Computed values

crystal, space group, case, theory, surface energy per unit area [J m-2]
(100) Ba3Sn2 surface, P43212, 13.1 Å thick film, DFT (PBEsol), 0.60